## CaPZn in No. 12
r2SCAN meta-GGA results
cell parameter a: 9.819 angstrom
unit-cell parameter b: 4.074 angstrom
c-axis lattice parameter: 6.455 angstrom
calculated density: 3.571 g/cm³
nearest-neighbor distance averaged over all atoms: 2.606 angstrom
interaxial angle β in the conventional cell: 100.7 deg

## Fe$_7$Si in No. 139
PBEsol+DMFT results
calculated E$_{gap}$: 0.0 eV

## AsNi$_2$ in No. 225
DFT-LDA results
remark: doubtful: it includes the strain energy of another functional's geometry
E$_{form}$: -0.2 eV per atom

## Ge in P42/mnm, (001) surface, 10.0 Å film, hydrogen-capped
DFT-LDA results
conduction band minimum below the vacuum level: 3.7 eV